BaPd4BiP2 (P4/mmm), Sb substituting for Bi, 1 in 4; r²SCAN+SOC (remark: doubtful: it includes the strain energy of another functional's geometry); energy of substitution: -0.58 eV
GaAl₂AsSb₂(100) (I4̄m2, #119), d_slab = 10.6 Å; DFT (PBEsol); valence band maximum below the vacuum level: 4.75 eV